First-principles data

formula & system & theory & remark & result \\
\hline
In-Ga-Zn oxide (amorphous, 10:1:1 metal atomic ratio) & O atom (bonded to 4 In; 2.55 Å from the defect) at an O vacancy holding two H (charge 0; as two H on metals; the missing O was bonded to 2 In, 1 Ga and 1 Zn; nearest metals Ga at 2.2 Å, Zn at 2.2 Å, In at 2.2 Å, In at 2.3 Å and In at 3.6 Å) & HSE06 on r2SCAN geometries & such values missed their lab check; a learned potential made the glass & C_Q (e²qQ/h) of ¹⁷O 2.07 MHz \\
amorphous InGaZnO$_4$ quenched at 270 K/ps & O atom (bonded to 2 In, 1 Ga and 1 Zn; 3.88 Å from the defect) at an O vacancy holding one H (charge +1; as H on metal; the missing O was bonded to 2 In and 1 Zn; nearest metals Zn at 1.9 Å, In at 2.1 Å, In at 2.3 Å, Ga at 3.2 Å and Ga at 3.3 Å) & DFT-r2SCAN & such values missed their lab check; a learned potential made the glass & C_Q (e²qQ/h) of ¹⁷O 1.80 MHz; EFG asymmetry parameter η 0.88 \\
In-Ga-Zn oxide (amorphous, 2:1:1 metal atomic ratio) & O atom (bonded to 2 In and 1 Zn; 2.73 Å from the defect) at an O vacancy (charge +2; the missing O was bonded to 3 In and 1 Zn; nearest metals In at 2.2 Å, In at 2.2 Å, In at 2.4 Å, Zn at 2.9 Å and In at 3.6 Å) & DFT-r2SCAN & such values missed their lab check; a learned potential made the glass; includes a lasting rearrangement of the glass & C_Q (e²qQ/h) of ¹⁷O 3.31 MHz; EFG asymmetry parameter η 0.79 \\
amorphous Ga2O3 & O atom (bonded to 3 Ga at 1.81 to 1.97 Å), defect-free, quenched sample 2 & LAK on r2SCAN geometries & such values missed their lab check; a learned potential made the glass & C_Q (e²qQ/h) of ¹⁷O 4.92 MHz \\
amorphous InZnO_x (In/Zn = 1/1) & O atom (bonded to 3 In; to 3 In and 1 Zn without the defect; 2.12 Å from the defect) at an O vacancy (charge +2; the missing O was bonded to 4 In; nearest metals In at 1.8 Å, In at 2.3 Å, In at 2.7 Å, In at 2.7 Å and In at 3.4 Å) & LAK on r2SCAN geometries & such values missed their lab check; a learned potential made the glass; the structure isn't a minimum in HSE06; includes a lasting rearrangement of the glass & C_Q (e²qQ/h) of ¹⁷O -1.66 MHz \\
amorphous GaZnO_x (Ga/Zn = 1/2) & O atom (bonded to 1 Ga and 3 Zn; 3.26 Å from the defect) at an O vacancy holding one H (charge +1; as H on metal; the missing O was bonded to 2 Ga and 2 Zn; nearest metals Ga at 1.7 Å, Zn at 2.5 Å, Zn at 2.7 Å, Zn at 3.4 Å and Ga at 3.6 Å) & HSE06 on r2SCAN geometries & such values missed their lab check; a learned potential made the glass; includes a lasting rearrangement of the glass & C_Q (e²qQ/h) of ¹⁷O 3.01 MHz \\
amorphous InGaO_x (In/Ga = 1/2) & O atom (bonded to 4 Ga; 3.38 Å from the defect) at interstitial H (charge -1; as H on metal; nearest metals Ga at 1.5 Å, Ga at 2.2 Å, Ga at 2.8 Å, Ga at 3.1 Å and Ga at 3.7 Å) & HSE06 on r2SCAN geometries & such values missed their lab check; a learned potential made the glass; usually not the lowest form at this charge; includes a lasting rearrangement of the glass & C_Q (e²qQ/h) of ¹⁷O 3.09 MHz \\
In-Ga-Zn oxide (amorphous, 2:3:1 metal atomic ratio) & O atom (bonded to 2 In and 2 Ga; 3.81 Å from the defect) at an O vacancy holding one H (charge -1; as H on metal; the missing O was bonded to 2 In and 1 Ga; nearest metals Ga at 1.8 Å, In at 2.2 Å, In at 2.2 Å, Ga at 3.4 Å and In at 3.5 Å) & LAK on r2SCAN geometries & such values missed their lab check; a learned potential made the glass; it may ionize in a larger cell; metals trap two of the electrons, and in HSE06 such forms are almost never as stable as charge +1; includes a lasting rearrangement of the glass; the sign means little, as η is near 1 & C_Q (e²qQ/h) of ¹⁷O 2.25 MHz \\
In-Ga-Zn oxide (amorphous, 1:3:2 metal atomic ratio) & O atom (bonded to 1 In, 1 Ga and 1 Zn; 3.84 Å from the defect) at interstitial H (charge -1; as H on metal; nearest metals In at 1.8 Å, Zn at 2.2 Å, Zn at 2.9 Å, Zn at 2.9 Å and Ga at 3.1 Å) & HSE06 on r2SCAN geometries & such values missed their lab check; a learned potential made the glass; usually not the lowest form at this charge; includes a lasting rearrangement of the glass & C_Q (e²qQ/h) of ¹⁷O 4.41 MHz \\
amorphous InGaO_x (In/Ga = 3/1) & O atom (bonded to 1 In and 2 Ga; to 2 In and 1 Ga without the defect; 2.91 Å from the defect) at an O vacancy holding one H (charge -1; as H on metal; the missing O was bonded to 3 In and 1 Ga; nearest metals In at 2.1 Å, Ga at 2.2 Å, In at 2.5 Å, In at 2.7 Å and In at 3.7 Å) & HSE06 on r2SCAN geometries & such values missed their lab check; a learned potential made the glass; it may ionize in a larger cell; metals trap two of the electrons, and in HSE06 such forms are almost never as stable as charge +1 & C_Q (e²qQ/h) of ¹⁷O 4.31 MHz \\
In-Ga-Zn oxide (amorphous, 3:1:2 metal atomic ratio) & O atom (bonded to 1 In and 2 Zn at 1.88 to 2.14 Å), defect-free, quenched sample 2 & DFT-r2SCAN & such values missed their lab check; a learned potential made the glass; the sign means little, as η is near 1 & C_Q (e²qQ/h) of ¹⁷O -1.71 MHz; EFG asymmetry parameter η 0.91 \\
In-Ga-Zn oxide (amorphous, 1:1:2 metal atomic ratio) & O atom (bonded to 1 Ga and 3 Zn; 3.98 Å from the defect) at an O vacancy holding one H (charge -1; as H on metal; the missing O was bonded to 1 Ga and 2 Zn; nearest metals Ga at 1.8 Å, Zn at 2.0 Å, Zn at 2.6 Å, Zn at 3.2 Å and Zn at 3.7 Å) & DFT-r2SCAN & such values missed their lab check; a learned potential made the glass; it may ionize in a larger cell; metals trap two of the electrons, and in HSE06 such forms are almost never as stable as charge +1; includes a lasting rearrangement of the glass & C_Q (e²qQ/h) of ¹⁷O -3.30 MHz; EFG asymmetry parameter η 0.85 \\
In-Ga-Zn oxide (amorphous, 1:4:1 metal atomic ratio) & O atom (bonded to 1 In, 1 Ga and 1 Zn; 3.40 Å from the defect) at interstitial H (charge -1; as a hydroxyl; nearest metals Ga at 2.6 Å, In at 2.7 Å, In at 2.8 Å, In at 2.9 Å and Zn at 2.9 Å) & HSE06 on r2SCAN geometries & such values missed their lab check; a learned potential made the glass; metals trap two of the electrons, and in HSE06 such forms are almost never as stable as charge +1; includes a lasting rearrangement of the glass & C_Q (e²qQ/h) of ¹⁷O 2.62 MHz \\
In-Ga-Zn oxide (amorphous, 1:1:4 metal atomic ratio) & O atom (bonded to 3 In and 1 Zn at 2.15 to 2.39 Å), defect-free, quenched sample 4 & LAK on r2SCAN geometries & such values missed their lab check; a learned potential made the glass & C_Q (e²qQ/h) of ¹⁷O 1.28 MHz \\